Within HSE06, Y2Ni4GeSb3 in P-4m2 is found to have a density of electronic states g(E) within roughly 0.4 eV on either side of the Fermi level of 0.355 states/eV per atom. Sn substituting for As (next to 3 Hf and 3 Ta) in HfTa3C2As2 in P3m1 (1 in 8) was studied in r²SCAN, where its density of electronic states g(E) within roughly 0.4 eV on either side of the Fermi level equals 0.249 states/eV per atom. Sc3PTe in P21/m was studied in mBEEF, where its density of electronic states g(E) within roughly 0.4 eV on either side of the Fermi level equals 0.729 states/eV per atom. Within HSEsol, Ti2NbWCo2 in I4/mmm is found to have a density of electronic states g(E) within roughly 0.4 eV on either side of the Fermi level of 0.633 states/eV per atom. Pd incorporated on the Co sublattice (8-fold site) in monoclinic Ru₃Co₃Ni₂Al₄ in P2/m (16.7% Pd) was studied in LDA, where its density of electronic states g(E) within roughly 0.4 eV on either side of the Fermi level equals 1.026 states/eV per atom, its spin polarisation near the Fermi level equals -4.00 % and its largest atomic spin magnetic moment equals 0.399 μB. Ir substituting for Co in ZrTaCo4 in F-43m (1 in 16) was studied in r2SCAN+rVV10, where its density of electronic states g(E) within roughly 0.4 eV on either side of the Fermi level equals 1.034 states/eV per atom, its spin polarisation near the Fermi level equals -0.59 %, its M_tot per cell equals 19.68 μB and its largest atomic spin magnetic moment equals 1.496 μB. Within r²SCAN, YAuSi in P31m is found to have a density of electronic states g(E) within roughly 0.4 eV on either side of the Fermi level of 0.182 states/eV per atom. Co substituting for Au in AuCr4GaS8 in F-43m (1 in 4) was studied in r²SCAN (remark: not the ground state), where its density of electronic states g(E) within roughly 0.4 eV on either side of the Fermi level equals 0.165 states/eV per atom, its M_tot per cell equals 50.02 μB and its largest atomic spin magnetic moment equals 2.882 μB. A neutral La-on-Sr antisite defect in monoclinic Sr₂LaCu₉ in C2/m (36-atom cell) was studied in HSE06, where its density of electronic states g(E) within roughly 0.4 eV on either side of the Fermi level equals 0.422 states/eV per atom. Ta17VN9 in Cm was studied in HSE06, where its density of electronic states g(E) within roughly 0.4 eV on either side of the Fermi level equals 0.289 states/eV per atom. A neutral Ir-on-Pt antisite defect (site 2 of 3) in monoclinic IrPt₃Ge₄ in Pm (32-atom cell) was studied in HSE06, where its density of electronic states g(E) within roughly 0.4 eV on either side of the Fermi level equals 0.206 states/eV per atom. Within HSE06, Al substituting for Sn in Nb5Sn in C2/m (1 in 4) is found to have a density of electronic states g(E) within roughly 0.4 eV on either side of the Fermi level of 0.653 states/eV per atom. Within r²SCAN, Lu substituting for Sc in ScRhCu4 in F-43m (1 in 4) is found to have a density of electronic states g(E) within roughly 0.4 eV on either side of the Fermi level of 0.584 states/eV per atom. Within HSE06+D3(BJ), Cl substituting for S (site 6 of 6) in Mo3ReS6Te2 in P1 (1 in 12) (remark: doubtful: a missing or small moment may come from starting with too little spin, or none) is found to have a density of electronic states g(E) within roughly 0.4 eV on either side of the Fermi level of 0.166 states/eV per atom. triclinic Ba₄PtAg₂ in P1̄ was studied in r2SCAN+D3(BJ), where its density of electronic states g(E) within roughly 0.4 eV on either side of the Fermi level equals 0.594 states/eV per atom. Within vdW-DF, Al incorporated on the Mg sublattice (12-fold site) in monoclinic Mg₈LaZn₄ in C2/m (1 in 16) is found to have a density of electronic states g(E) within roughly 0.4 eV on either side of the Fermi level of 0.356 states/eV per atom. Within PBEsol, Al incorporated on the Si sublattice in orthorhombic Ca₅AuSi₂ in Fmmm (1 in 8) is found to have a density of electronic states g(E) within roughly 0.4 eV on either side of the Fermi level of 0.614 states/eV per atom. Within r2SCAN+SOC, a neutral vacant Zn site in cubic Sr₃ZnN in Pm3̄m (35-atom cell) is found to have a density of electronic states g(E) within roughly 0.4 eV on either side of the Fermi level of 0.692 states/eV per atom. Within r2SCAN+SOC, a neutral vacant N site in tetragonal SrRh₂B₂N in I4/mmm (30-atom cell) is found to have a density of electronic states g(E) within roughly 0.4 eV on either side of the Fermi level of 0.209 states/eV per atom. trigonal Ba₂Au in P3̄m1 was studied in PBEsol, where its density of electronic states g(E) within roughly 0.4 eV on either side of the Fermi level equals 0.797 states/eV per atom. tetragonal La₂Rh₄AlGe₃ in P4̄m2 was studied in r2SCAN+D3(BJ)-ATM+SOC, where its density of electronic states g(E) within roughly 0.4 eV on either side of the Fermi level equals 0.603 states/eV per atom. Ga substituting for Hg in HgGeSe in P3m1 (16.7% Ga) was studied in PBEsol+D3(BJ), where its density of electronic states g(E) within roughly 0.4 eV on either side of the Fermi level equals 0.290 states/eV per atom. A neutral vacant Ti site in rhombohedral KTiS₂ in R3m (28-atom cell) was studied in LDA, where its density of electronic states g(E) within roughly 0.4 eV on either side of the Fermi level equals 0.416 states/eV per atom. A neutral Fr vacancy in Fr2KRuF6 in Fm-3m (30-atom cell) was studied in r²SCAN (remark: doubtful: the run may have ended in a false, metastable or unconverged electronic or spin state), where its density of electronic states g(E) within roughly 0.4 eV on either side of the Fermi level equals 0.277 states/eV per atom and its spin polarisation near the Fermi level equals -98.65 %.